ordered Cd0.2Zn0.8S0.4Te0.6 (space group R3m) | PET-OMAD-S (machine-learned potential) | bulk elastic modulus: 54 GPa
GaMoTa2 (space group P4/mmm) | DFT-PBEsol | bulk elastic modulus: 210 GPa
GaCoRhNb (space group I-4m2) | DFT-PBEsol | bulk elastic modulus: 228 GPa
NiCo5Fe6 (space group P-3m1) | DFT-r2SCAN | bulk elastic modulus: 193 GPa
Al2RbKAs2O (space group P-1) | SevenNet-0+D3(BJ) (machine-learned potential) | bulk elastic modulus: 26 GPa
Rb2BaCd2S4 (space group C2/m) | PET-MAD-S 1.6 (machine-learned potential) | bulk elastic modulus: 17 GPa
Li2CdSiSe4 (space group I-42m) | PET-OMAD-S (machine-learned potential) | bulk elastic modulus: 37 GPa
Ni4PtPd3Fe6 (space group P1) | MACE-MPA-0 (machine-learned potential) | bulk elastic modulus: 171 GPa
SrFeCoSi2 (space group I-4m2) | PET-OMat-S (machine-learned potential) | bulk elastic modulus: 73 GPa
Ga2CuSc (space group Cmcm) | DFT-PBEsol | bulk elastic modulus: 106 GPa
ScSmGe (space group I4/mmm) | MACE-MPA-0 (machine-learned potential) | bulk elastic modulus: 59 GPa
BaScAuS3 (space group P21/m) | MACE-MPA-0 (machine-learned potential) | bulk elastic modulus: 57 GPa
RuTaTi4 (space group C2/m) | MACE-MPA-0 (machine-learned potential) | bulk elastic modulus: 166 GPa
AlAu3Pd4 (space group I4/mmm) | DFT-PBEsol | bulk elastic modulus: 186 GPa
ordered SnHf0.25Zr0.75S3 (space group Pm) | PET-OMAD-S (machine-learned potential) | bulk elastic modulus: 30 GPa
AlHf4C2Se (space group P-6m2) | DFT-PBEsol | bulk elastic modulus: 155 GPa
Y4BiTe3 (space group Cmmm) | DFT-HSE06 | bulk elastic modulus: 65 GPa
VTa2N3 (space group R32) | DFT (LDA) | bulk elastic modulus: 382 GPa
Ni6Pt4YLa (space group Immm) | PET-OMat-S (machine-learned potential) | bulk elastic modulus: 152 GPa
ordered Rb0.5K0.5AgCl3 (space group P-1) | SevenNet-l3i5 (machine-learned potential) (remark: doubtful: it relaxed to a cell whose proportions differ from the given one's by over 8%) | bulk elastic modulus: 11 GPa
CaY2GaO (space group P4/mmm) | DFT-r2SCAN | bulk elastic modulus: 80 GPa
Zn11Sr3 (space group Immm) | DFT-r2SCAN | bulk elastic modulus: 53 GPa
NiCu3Te3Se (space group R3m) | DFT-PBEsol | bulk elastic modulus: 31 GPa
Sn4Y3La (space group Cm) | MACE-MPA-0 (machine-learned potential) | bulk elastic modulus: 58 GPa